First-principles data

Q: What does r2SCAN shifted to the HSE06 gap give for tetragonal NbPa2AgO8 (space group I-4)?
A: The refractive index perpendicular to the c axis at 589 nm is 2.36 and the RI at 589 nm (along c) is 2.38.